Computed values

formula  symmetry  case  theory  remark  result
NbB$_{2}$ (niobium diboride)  P6/mmm  La diffusing by the vacancy mechanism, occupying the Nb lattice site, associated with a missing Nb atom  RPBE on r2SCAN geometries  not checked against measurements; activation energies built on it missed their lab check  migration barrier (within the (001) plane) 5.56 eV; upper bound on the migration barrier (in all three dimensions) 8.91 eV; top of the highest hop in which the guest moves (above the lowest guest-vacancy pair) 3.59 eV
Zr  P63/mmc  Zn migration by the interstitial mechanism  optB86b-vdW on r2SCAN geometries  not checked against measurements; a lower path may be missing; activation energies built on it missed their lab check  migration barrier (in all three dimensions) 0.23 eV
Al (aluminum)  -  diffusion of the Au$_\text{Al}$-V$_\text{Al}$ complex, path: the lowest for long-range travel  RPBE  -  migration barrier 0.55 eV
NbSi2  P6222  Ca migration by the vacancy mechanism, on Si's site, paired with a vacancy of Si  RPBE on r2SCAN geometries  not checked against measurements; activation energies built on it missed their lab check  migration barrier (along [001]) 1.80 eV; upper bound on the migration barrier (in all three dimensions) 2.12 eV; top of the highest hop in which the guest moves (above the lowest guest-vacancy pair) 1.70 eV
TaB$_{2}$ (tantalum diboride)  P6/mmm  In hopping between interstitial positions  DFT (r2SCAN)  not checked against measurements; the ideal crystal is unstable in this method  migration barrier (within the (001) plane) 2.30 eV; upper bound on the migration barrier (in all three dimensions) 5.22 eV; solution energy at the highest saddle (against bulk In) 14.91 eV; energy of the true interstitial above the lowest form, where it takes a host atom's site 0.46 eV; migration barrier as a true interstitial, never resting on a host atom's site 4.73 eV
MoSi$_{2}$ (molybdenum disilicide)  I4/mmm  Rh diffusing by the vacancy mechanism, starting from an Rh_Si–V_Si pair, whose minimum-energy arrangement puts Rh on the Mo sublattice  PBEsol on r2SCAN geometries  not checked against measurements; an upper bound; activation energies built on it missed their lab check  migration barrier (within the (001) plane) 1.24 eV; upper bound on the migration barrier (in all three dimensions) 3.24 eV
TiB2  P6/mmm  Ta migration by the interstitial mechanism  PBEsol on r2SCAN geometries  not checked against measurements  migration barrier (within the (001) plane) 3.74 eV; upper bound on the migration barrier (in all three dimensions) 4.35 eV
GaP (gallium phosphide)  -  Hf hopping between interstitial positions, path: the lowest for long-range travel, charge +4  DFT (r2SCAN)  not checked against measurements  migration barrier 2.33 eV; migration volume (positive if pressure raises the barrier) 1.7 Å³; slope of the migration barrier with tensile biaxial strain in the (001) plane -11 meV/%; slope of the migration barrier with tensile strain under uniaxial stress along [110] (minimum over orientations) -49 meV/%; slope of the migration barrier with tensile strain under uniaxial stress along [110] (maximum over orientations) 38 meV/%
PtAl$_{2}$ (platinum dialuminide)  Fm$\bar{3}$m  Mo diffusing by the vacancy mechanism, occupying the Al lattice site, associated with a missing Al atom  optB86b-vdW on r2SCAN geometries  not checked against measurements; activation energies built on it missed their lab check  migration barrier (in all three dimensions) 1.49 eV; top of the highest hop in which the guest moves (above the lowest guest-vacancy pair) 1.49 eV
diffusion of the interstitial H along the coincidence interface of tetragonal MoSi2(110) with TiN(001)  -  6:12 lattice match, 1.7° rotation, strains of 2.7% and -3.8% in TiN  RPBE  the same calculation in r2SCAN missed its lab check; an idealized interface  migration barrier (along [-111]) 0.81 eV; migration barrier (in the plane, perpendicular to [-111]) 0.81 eV; migration barrier in the easiest direction minus the bulk's 0.45 eV; migration barrier in the easiest direction minus the bulk's, plus the segregation energy -0.52 eV
Ni$_{2}$Al$_{3}$  P$\bar{3}$m1  Ge diffusing by the vacancy mechanism, starting from an Ge_Ni–V_Ni pair, whose minimum-energy arrangement puts Ge on the Al sublattice  RPBE on r2SCAN geometries  not checked against measurements; an upper bound; activation energies built on it missed their lab check  migration barrier (within the (001) plane) 2.57 eV; upper bound on the migration barrier (in all three dimensions) 2.81 eV; top of the highest hop in which the guest moves (above the lowest guest-vacancy pair) 1.74 eV
theta-Al2O3  C2/m  S migration by the interstitial mechanism, path: the lowest for long-range travel along one line, charge 0  DFT (PBEsol)  not checked against measurements  migration barrier 0.18 eV; migration volume (positive if pressure raises the barrier) 1.9 Å³; slope of the migration barrier with tensile biaxial strain in the (001) plane 57 meV/%; slope of the migration barrier with tensile strain under uniaxial stress along [100] 22 meV/%
Ti$_{2}$CN  I4$_{1}$/amd  Zr diffusing by the vacancy mechanism, alloy with ordered site occupancy, diffusing atom at a Ti lattice site, forming a pair with a missing Ti atom  RPBE on r2SCAN geometries  not checked against measurements; activation energies built on it missed their lab check  migration barrier (along [100]) 4.35 eV; upper bound on the migration barrier (in all three dimensions) 4.75 eV; top of the highest hop in which the guest moves (above the lowest guest-vacancy pair) 4.02 eV
diffusion of the pair of substitutional S and a vacancy on Ru sites in bulk RuAl  -  -  DFT (PBEsol)  the same calculation in r2SCAN missed its lab check; the defect's lowest form includes an antisite, and might come apart; a path might leave an antisite behind  migration barrier 2.06 eV
Mo$_{3}$Al  Pm$\bar{3}$n  Nb diffusing by the vacancy mechanism, occupying the Mo lattice site, associated with a missing Mo atom  PBEsol on r2SCAN geometries  not checked against measurements; an upper bound; activation energies built on it missed their lab check  migration barrier (in all three dimensions) 3.60 eV; top of the highest hop in which the guest moves (above the lowest guest-vacancy pair) 3.46 eV
anatase TiO2  I41/amd  Fe migration by the interstitial mechanism, path: the lowest for long-range travel, charge +3  DFT (r2SCAN)  not checked against measurements  migration barrier 0.78 eV; migration volume (positive if pressure raises the barrier) 0.6 Å³
RhAl (rhodium aluminide)  Pm$\bar{3}$m  Mo diffusing by the vacancy mechanism, occupying the Rh lattice site, associated with a missing Rh atom  optB86b-vdW on r2SCAN geometries  not checked against measurements; activation energies built on it missed their lab check  migration barrier (in all three dimensions) 3.34 eV; top of the highest hop in which the guest moves (above the lowest guest-vacancy pair) 3.34 eV
IrAl  Pm$\bar{3}$m  Na diffusing by the vacancy mechanism, occupying the Al lattice site, associated with a missing Al atom  optB86b-vdW on r2SCAN geometries  not checked against measurements; an upper bound; activation energies built on it missed their lab check  migration barrier (in all three dimensions) 2.28 eV; top of the highest hop in which the guest moves (above the lowest guest-vacancy pair) 2.28 eV
RhSi (rhodium silicide)  Pnma  Ca diffusing by the vacancy mechanism, substitutional on the Si site, paired with a Si vacancy, b < a < c setting  PBEsol on r2SCAN geometries  not checked against measurements; an upper bound; activation energies built on it missed their lab check  migration barrier (along [010]) 1.93 eV; upper bound on the migration barrier (in all three dimensions) 2.81 eV; top of the highest hop in which the guest moves (above the lowest guest-vacancy pair) 0.48 eV
V2N  P-31m  Hf migration by the vacancy mechanism, on V's site, paired with a vacancy of V  DFT (r2SCAN)  not checked against measurements; activation energies built on it missed their lab check  migration barrier (in all three dimensions) 2.61 eV; top of the highest hop in which the guest moves (above the lowest guest-vacancy pair) 2.08 eV
NbN (niobium nitride)  P$\bar{6}$m2  Bi diffusing by the vacancy mechanism, occupying the N lattice site, associated with a missing N atom  optB86b-vdW on r2SCAN geometries  not checked against measurements; an upper bound; activation energies built on it missed their lab check  migration barrier (within the (001) plane) 3.82 eV; upper bound on the migration barrier (in all three dimensions) 4.64 eV; top of the highest hop in which the guest moves (above the lowest guest-vacancy pair) 3.15 eV
Ta$_{2}$AlC  P6$_{3}$/mmc  In diffusing by the vacancy mechanism, occupying the Al lattice site, associated with a missing Al atom  RPBE on r2SCAN geometries  not checked against measurements; activation energies built on it missed their lab check  migration barrier (within the (001) plane) 0.64 eV; top of the highest hop in which the guest moves (above the lowest guest-vacancy pair) 0.55 eV
diffusion of the pair of substitutional S and a vacancy on Si sites along the (101) twin boundary in C54 TiSi2  -  with a the shortest axis and c the longest  DFT (r2SCAN)  not checked against measurements  migration barrier (along [010]) 2.26 eV; migration barrier (along [-101]) 2.22 eV; migration barrier in the easiest direction minus the bulk's 1.33 eV; migration barrier in the easiest direction minus the bulk's, plus the segregation energy 0.04 eV
MoP  P-6m2  Rh migration by the vacancy mechanism, on Mo's site, paired with a vacancy of Mo  RPBE on r2SCAN geometries  not checked against measurements; activation energies built on it missed their lab check  migration barrier (within the (001) plane) 3.67 eV; upper bound on the migration barrier (in all three dimensions) 5.01 eV; top of the highest hop in which the guest moves (above the lowest guest-vacancy pair) 1.40 eV